Simulation summary

## low-density amorphous structure of InGaZnO4 at 5.24 grams per cubic centimetre, O atom (bonded to 2 Ga and 1 Zn at 1.84 to 1.95 Å), defect-free, quenched sample 4
LAK on r2SCAN geometries results
remark: such values missed their lab check; a learned potential made the glass
quadrupole coupling C_Q of ¹⁷O: 5.30 MHz

## amorphous gallium zinc oxide with an atomic Ga:Zn ratio of 1:5, O atom (neighbours Ga at 1.84 Å (which has 4 O), Zn at 1.87 Å (3 O), Zn at 1.94 Å (4 O); 2.41 Å from the defect) at an O vacancy (charge +2; the missing O was bonded to 1 Ga and 3 Zn; nearest metals Zn at 2.1 Å, Zn at 2.2 Å, Zn at 2.3 Å, Ga at 2.4 Å and Zn at 3.5 Å)
LAK on r2SCAN geometries results
remark: such values missed their lab check; a learned potential made the glass; includes a lasting rearrangement of the glass
quadrupole coupling C_Q of ¹⁷O: 4.62 MHz
field-gradient asymmetry η: 0.24

## In-Ga-Zn oxide (amorphous, 10:1:1 metal atomic ratio), O atom (bonded to 2 In, 1 Ga and 1 Zn at 1.87 to 2.46 Å), defect-free, quenched sample 1
r2SCAN meta-GGA results
remark: such values missed their lab check; a learned potential made the glass
quadrupole coupling C_Q of ¹⁷O: 3.48 MHz
field-gradient asymmetry η: 0.49

## amorphous In-Ga-Zn oxide (In:Ga:Zn = 2:1:1), O atom (bonded to 1 In, 1 Ga and 2 Zn; 3.16 Å from the defect) at an O vacancy holding one H (charge -1; as H on metal; the missing O was bonded to 1 In and 2 Ga; nearest metals Ga at 1.9 Å, In at 2.0 Å, Ga at 2.7 Å, Zn at 3.1 Å and Zn at 3.3 Å)
HSE06 on r2SCAN geometries results
remark: such values missed their lab check; a learned potential made the glass; it may ionize in a larger cell; metals trap two of the electrons, and in HSE06 such forms are almost never as stable as charge +1
quadrupole coupling C_Q of ¹⁷O: 2.13 MHz

## In-Ga-Zn oxide (amorphous, 3:1:2 metal atomic ratio), O atom (bonded to 1 In, 1 Ga and 2 Zn at 1.87 to 2.32 Å), defect-free, quenched sample 5
r2SCAN meta-GGA results
remark: such values missed their lab check; a learned potential made the glass; the sign means little, as η is near 1
quadrupole coupling C_Q of ¹⁷O: 2.19 MHz
field-gradient asymmetry η: 0.92

## amorphous indium gallium oxide with an atomic In:Ga ratio of 1:1, O atom (bonded to 1 In and 2 Ga; 3.06 Å from the defect) at interstitial H (charge -1; as H on metal; nearest metals In at 1.8 Å, Ga at 2.7 Å, In at 2.8 Å, Ga at 2.9 Å and Ga at 3.1 Å)
HSE06 on r2SCAN geometries results
remark: such values missed their lab check; a learned potential made the glass; usually not the lowest form at this charge
quadrupole coupling C_Q of ¹⁷O: 5.39 MHz